Q: What does WC give for CrSe4Zn3 (P-43m) (spins ferromagnetic)?
A: The calculated band gap is 0.0 eV.

Task: estimate the PBEsol result for Nb3Ru4Zn (R-3m) (remark: without LO-TO splitting).
Answer: highest zone-center phonon frequency 227 cm⁻¹

Task: estimate the r2SCAN result for InLa2Pd2 (P4/mbm).
Answer: lattice constant a 7.931 Å, lattice constant c 3.955 Å, density 8.082 g/cm³ and mean distance to the nearest neighbour 2.951 Å

Task: estimate the LDA result for Hf2IrSi2 (P4/mbm) (+3% shear strain between [100] and [001]).
Answer: calculated band gap 0.0 eV